Calculations on interstitial copper (Cu_i) in indium monoarsenide (InAs) (charge +1) with DFT-PBEsol yield a nearest-neighbor Cu–As distance (3 As atoms) of 2.48 Å and a nearest-neighbor Cu–In distance (3 In atoms) of 2.78 Å.